## beta-carborundum, copper substitutional on silicon (Cu_Si), charge state 0, 3 unpaired spins
r2SCAN + T-matrix results
remark: not checked against measurements; leaves out scattering by the defect's spin or reorientation
lowest resonant phonon-scattering frequency, sharp or broad, from the scattering phase shifts: 5.3 THz